1. Ag₂Cu₄Ni (I4mm, no. 107): PET-OMat-S (machine-learned potential) bulk modulus 126 GPa
2. Au₂MgP (Cmcm, no. 63): MACE-MPA-0 (machine-learned potential) (remark: doubtful: it relaxed to a cell whose proportions differ from the given one's by over 8%) bulk modulus 55 GPa
3. Ta2TiCN2 (Pm): MACE-MPA-0 (machine-learned potential) bulk modulus 244 GPa
4. Al₃CuIn₂O₈ (Cm, no. 8): MACE-MPA-0 (machine-learned potential) bulk modulus 158 GPa
5. Ge₂O₈PbSi (Cmm2, no. 35): PBEsol bulk modulus 212 GPa
6. fcc Sn: MACE-MPA-0 (machine-learned potential) bulk modulus 51 GPa; vs measured: Sn (I41/amd): bulk modulus 58.2 GPa (cast)
7. InP₆Sc₂Y₃ (P3m1, no. 156): PBEsol bulk modulus 94 GPa
8. InN: PBE bulk modulus 122 GPa; vs measured: bulk modulus 125 GPa (wurtzite, X-ray diffraction)